Computed values

r²SCAN predicts that Sr6Au5Bi (Cmmm, orthorhombic) has an Im ε_inter at ħω = 3 eV of 5.9 and an Im ε_inter at ħω = 5 eV of 5.1.

r²SCAN predicts that VCoNiIr (Pmmm, orthorhombic) has an ε_1 at 633 nm of -1.6 and an optical dielectric constant (imaginary part, 633 nm) of 52.

r²SCAN predicts that Pd3Se8 (R-3) has a single-crystal elastic constant C11 of 78.7 GPa, a single-crystal elastic constant C12 of 58.2 GPa, a single-crystal elastic constant C13 of 47.9 GPa, a single-crystal elastic constant C33 of 90.8 GPa, a single-crystal elastic constant C44 of 19.9 GPa and a single-crystal elastic constant C14 of -9.1 GPa.

r²SCAN+U gives Ba2MnUO6 (Fm-3m, cubic) a valence-band effective DOS at room temperature of 9.4e+20 cm^-3, a valence-band separation E_v1 − E_v2 within the VBM spin channel of 0.00 eV and a separation of the valence-band edges of the two spin channels of 1.60 eV.